Fe substituting for Al in B2 IrAl (Pm-3m) (1 in 16) was studied in DFT (PBE) (remark: doubtful), where its density of electronic states g(E) within roughly 0.4 eV on either side of the Fermi level equals 0.287 states/eV per atom and its spin polarisation in the vicinity of the Fermi level equals -25.20 %.
Within DFT (PBE), a (11-20)-oriented surface of rhombohedral Hg2AsI (R3m) (6.7 Å thick film) (remark: doubtful: it includes the strain energy of another functional's geometry) is found to have a specific surface energy of 0.16 J/m^2.
orthorhombic CoPt2Ni (Pmmm) was studied in PW91, where its density of electronic states g(E) within roughly 0.2 eV on either side of the Fermi level equals 1.116 states/eV per atom, its ⟨v_F⟩ equals 3.265 10⁵ m/s, its spin polarisation in the vicinity of the Fermi level equals -55.57 % and its largest local spin magnetic moment μ_spin equals 1.929 μB.
Within DFT (PBEsol), cubic FeNi3 (Fm-3m) is found to have a mass density of 9.015 g cm⁻³, a mean NN distance of 2.403 angstrom, a lattice parameter a of 5.549 angstrom, a mean separation ⟨d⟩ between iron and its 8 closest neighbors of 2.403 angstrom and a mean separation ⟨d⟩ between nickel and its 8 closest neighbors of 2.403 angstrom.
Within DFT (PBEsol), Ge2SiN4 (Fd-3m) is found to have a calculated largest E_g near the Fermi energy of 1.650 eV and a calculated energy gap between occupied and unoccupied states of 1.650 eV.
Within rVV10, the (10-10) surface of IrPd3 (P-3m1) (4.7 Å film) (remark: doubtful: it includes the strain energy of another functional's geometry) is found to have a specific surface energy of 1.85 J/m^2.
Within vdW-DF, C_{i}^{0} in rhombohedral TiC (R-3m) ((111)-oriented, in-plane biaxial strain of +3%, supercell size 32 atoms) is found to have a density of electronic states g(E) within roughly 0.4 eV on either side of the Fermi level of 0.197 states/eV per atom.
V_{Al}^{0} in rhombohedral ScAlN2 (R3m) (28-atom simulation cell, with respect to the elemental phases) was studied in SevenNet-0 (machine-learned potential), where its energy of formation equals 7.92 eV.
Cd_{As} in a sheet of AsI3 (site fraction 1/8) was studied in DFT-LDA (remark: doubtful: it includes the strain energy of another functional's geometry), where its energy of substitution equals -0.03 eV.
rhombohedral YAlO3 (R-3c) was studied in DFT (PBEsol), where its calculated E_g equals 5.08 eV.
orthorhombic Al6As4SbP (C222) was studied in r2SCAN meta-GGA, where its average volume per atom equals 23.4 Å^3/atom.
A (001)-oriented surface of face-centered cubic Cu (5.4 Å thick film) was studied in DFT (PBE), where its mean NN distance equals 2.544 angstrom, its distance between the top and bottom atomic planes of the slab equals 3.552 angstrom and its shortest interatomic contact equals 2.544 angstrom.
InH3O3 (P63/m) was studied in DFT (PBEsol), where its mass density equals 4.317 g cm⁻³, its mean NN distance equals 1.162 angstrom, its lattice parameter a equals 6.931 angstrom, its c equals 3.066 angstrom and its mean separation ⟨d⟩ between indium and its 15 closest neighbors equals 2.536 angstrom. As measured, InH3O3 (Im-3) has a density of 4.4 g/cm³.
Within DFT (PBE), a (11-20)-oriented surface of rhombohedral Cs2O (R-3m) (10.7 Å thick film) is found to have a CBM depth below vacuum of 1.57 eV. When Cs2O (R-3m) is measured, the electron affinity is 0.6 eV.
γ-P3N5 was studied in AM05, where its electron effective mass m* equals 0.81 m_0.
Within HSE06@PBE, monoclinic Rb2Au2I5Cl (Cm) is found to have a calculated E_g of 1.05 eV.
A sheet of 2H-SnS2 (P-3m1) (2 layers) was studied in DFT-LDA, where its cleaving energy equals 0.22 J/m^2.
Within HSE06 hybrid DFT, Sc_{Ga}^{0} (site 2 of 2) in monoclinic ScGa2AlO6 (Cm) (30-atom simulation cell) is found to have a calculated largest E_g near the Fermi energy of 5.398 eV and a calculated energy gap between occupied and unoccupied states of 5.398 eV.
Within DFT-LDA, a (100)-oriented surface of orthorhombic ScIn2N3 (Cmc21) (5.3 Å thick film) is found to have an IP of 5.45 eV.
A two-dimensional (2D) nanosheet of monoclinic NbMo2S6 (Cm) (1 layer thick) was studied in DFT-LDA, where its density of electronic states g(E) within roughly 0.2 eV on either side of the Fermi level equals 0.444 states/eV per atom.
Within r2SCAN meta-GGA, 8H-ZnS (P63mc) is found to have a lattice parameter a of 3.809 angstrom and a c of 24.90 angstrom. Experiment gives it a = 3.82, c = 24.96 Å (8H).
A (010)-oriented surface of orthorhombic WMoC (P21212) (7.8 Å thick film) was studied in vdW-DF-cx, where its density of electronic states g(E) within roughly 0.2 eV on either side of the Fermi level equals 0.668 states/eV per atom.
Within DFT (PBEsol), Bi_{Ta} (3-fold site) in hexagonal TaTiN2 (P-6) (doped with 16.7% bismuth) is found to have a lattice parameter a of 5.196 angstrom, a c of 5.642 angstrom, an avg. dopant–NN distance (3 neighbors) of 2.426 angstrom and a relative change in mean atomic volume of 2.747 %.
Within vdW-DF2, a (0001) film of Ga (about 12 Å thick, with Al for the outermost Ga) (remark: doubtful) is found to have a density of electronic states g(E) within roughly 0.2 eV on either side of the Fermi level of 0.429 states/eV per atom.
Within HSE06 hybrid DFT, the (11-20) surface of Al2CS (R3m) (6.9 Å film) is found to have a calculated direct gap E_g,dir of 1.973 eV.
A two-dimensional (2D) nanosheet of rhombohedral MoS2 (2 ML) was studied in r2SCAN+D3(BJ), where its calculated E_g equals 1.25 eV.
Within DFT (PBEsol), the (001) surface of W2C (Pbcn) (10.4 Å film) is found to have a mean NN distance of 2.080 angstrom, a distance between the top and bottom atomic planes of the slab of 8.947 angstrom and a shortest interatomic contact of 2.056 angstrom.
rhombohedral In2TeSe (R3m) was studied in PBE+D3(BJ), where its incompressibility equals 25 GPa.
V_{Ti}^{0} in rock-salt TiN (Fm-3m) (Ti-rich limit, 32-atom supercell) was studied in DFT (PBE), where its energy of formation equals 3.41 eV.
A (100)-oriented surface of tetragonal TiNbO4 (I-4m2) (3.9 Å thick film) was studied in DFT (PBEsol), where its density of electronic states g(E) within roughly 0.2 eV on either side of the Fermi level equals 0.398 states/eV per atom and its largest local spin magnetic moment μ_spin equals 0.000 μB.
Within DFT (PBE), monoclinic InGa3O6 (Cm) is found to have an average volume per atom of 11.9 Å^3/atom.
monoclinic ZrO2 (P21/c) was studied in r2SCAN meta-GGA (remark: doubtful: it includes the strain energy of another functional's geometry), where its formation energy per atom equals -3.80 eV atom⁻¹. When it is measured, the formation enthalpy is -258.5 kcal/mol (monoclinic, 298 K).